Within r²SCAN, a complex of substitutional B on the Ga site and substitutional Mg on the Ga site in wurtzite gallium nitride (charge 0, C1 symmetry, local vibrational mode: the 3rd highest of 9, mostly of atoms other than the defect's B) is found to have a fraction of the mode's kinetic energy on one N atom 1.55 Å from the defect B atom of 0.35, a fraction of the mode's kinetic energy on one N atom 1.53 Å from the defect B atom of 0.27, a fraction of the mode's kinetic energy on one N atom 1.49 Å from the defect B atom of 0.22 and a proportion of the vibrational mode's kinetic energy localised on the boron of the defect of 0.08.